DFT results

Ta (tantalum) in Im-3m, Zn_Ta at the 1/2⟨111⟩ edge dislocation, 1/2⟨111⟩(110) slip system, dislocation line along ⟨112⟩, one defect every 8.0 Å along the dislocation by RPBE on PBEsol geometries (remark: the same calculation in r2SCAN missed its lab check) => defect–dislocation interaction energy, with attraction counted as positive 0.54 eV
SiC (silicon carbide) in P63mc, O_i at the 90° C-core Shockley partial in the basal plane, 4H polytype, Burgers vector 1/3⟨1-100⟩, line along ⟨11-20⟩, glide plane (0001), core structure: glide set, with the single-period reconstruction, one defect per 12.3 Å of line by r²SCAN (remark: this method missed its lab check in Si; the core shifts or is rebuilt, so it depends on the defects' spacing) => dislocation binding energy with the Fermi level at the middle of the band gap, positive if attractive, defect charge 0 in the bulk and +1 at the dislocation core 4.94 eV, dislocation binding energy of the defect with charge 0, positive if attractive 4.52 eV
GaSb in F-43m, C on Sb's site at the Sb core of the 90° Shockley partial, Burgers vector 1/6⟨112⟩, line along ⟨110⟩, glide plane (111), core structure: glide set, with the double-period reconstruction, one defect per 17.3 Å of line by r²SCAN (remark: this method missed its lab check in Si; includes the potential of a charged line, which depends on the cell) => dislocation binding energy of the defect with charge -1, positive if attractive 0.93 eV
InP (indium phosphide) in F-43m, Te_P at the P core of the 30° Shockley partial dislocation, Burgers vector 1/6⟨112⟩, line along ⟨110⟩, glide plane (111), core structure: glide set, with its core atoms paired along the line, one defect per 16.7 Å of line by HSE06 on r2SCAN geometries (remark: the same calculation in r2SCAN missed its lab check in Si; includes the potential of a charged line, which depends on the cell) => defect–dislocation binding energy at EF = EV + 0.55 eV, positive for attraction 0.10 eV, defect–dislocation binding energy at EF = EV + 1.29 eV, positive for attraction 0.94 eV
GaAs (gallium arsenide) in F-43m, oxygen interstitial at the Ga-core 90-degree Shockley partial, Burgers vector 1/6⟨112⟩, line along ⟨110⟩, glide plane (111), core structure: glide set, with the double-period reconstruction, one defect per 16.0 Å of line by r²SCAN (remark: this method missed its lab check in Si; includes the potential of a charged line, which depends on the cell) => defect–dislocation binding energy at EF = EV + 0.21 eV, positive for attraction 2.03 eV, defect–dislocation binding energy at EF = EV + 0.82 eV, positive for attraction 1.41 eV
Ge (germanium) in Fd-3m, Mn substituting for Ge at the 90° Shockley partial, Burgers vector 1/6⟨112⟩, line along ⟨110⟩, glide plane (111), core structure: glide set, with the single-period reconstruction, one defect per 16.1 Å of line by HSE06 on r2SCAN geometries (remark: the same calculation in r2SCAN missed its lab check in Si; the clean core has a lower form, which was corrected for; an electronic state is unsure) => defect–dislocation binding energy at EF = EV + 0.04 eV, positive for attraction 1.22 eV, defect–dislocation binding energy at EF = EV + 0.61 eV, positive for attraction 0.94 eV
Si in Fd-3m, Cr on Si's site at the perfect screw dislocation, Burgers vector 1/2⟨110⟩, line along ⟨110⟩, core structure: glide set, reconstructed with a double period, one defect per 15.4 Å of line by r²SCAN (remark: this method missed its lab check) => defect–dislocation binding energy at EF = EV + 0.21 eV, positive for attraction 0.85 eV, defect–dislocation binding energy at EF = EV + 0.57 eV, positive for attraction 1.21 eV
AlN (aluminum nitride) in P63mc, Li interstitial at a threading edge dislocation, Burgers vector 1/3⟨11-20⟩, line along [0001], glide plane (1-100), core structure: 4 ring, one defect per 10.0 Å of line by r²SCAN (remark: this method missed its lab check in Si; the clean core has a lower form, which was corrected for; the core shifts or is rebuilt, so it depends on the defects' spacing) => defect–dislocation binding energy at EF = EV + 0.56 eV, positive for attraction 1.57 eV, defect–dislocation binding energy at EF = EV + 3.09 eV, positive for attraction 2.54 eV
BAs in F-43m, Fe on B's site at the B core of the 30° Shockley partial, Burgers vector 1/6⟨112⟩, line along ⟨110⟩, glide plane (111), core structure: glide set, with its core atoms paired along the line, one defect per 13.5 Å of line by r²SCAN (remark: this method missed its lab check in Si; an electronic state is unsure) => dislocation binding energy of the defect with charge +1, positive if attractive 1.17 eV, dislocation binding energy of the defect with charge 0, positive if attractive 1.35 eV, dislocation binding energy of the defect with charge -1, positive if attractive 0.95 eV
ZnO in P63mc, Cd on Zn's site at the threading edge (a-type) dislocation, Burgers vector 1/3⟨11-20⟩, line along [0001], glide plane (1-100), core structure: 8 ring, one defect per 10.4 Å of line by HSE06 on r2SCAN geometries (remark: the same calculation in r2SCAN missed its lab check in Si) => dislocation binding energy of the defect with charge 0, positive if attractive 0.89 eV
AlAs (aluminum arsenide) in F-43m, substitutional As on the Al site at the As core of the full 60° dislocation, Burgers vector 1/2⟨110⟩, line along ⟨110⟩, glide plane (111), core structure: glide set, with a 5/7 ring and a single period, one defect per 16.1 Å of line by r²SCAN (remark: this method missed its lab check in Si; includes the potential of a charged line, which depends on the cell) => defect–dislocation binding energy at EF = EV + 0.41 eV, positive for attraction 1.16 eV, defect–dislocation binding energy at EF = EV + 1.35 eV, positive for attraction 0.84 eV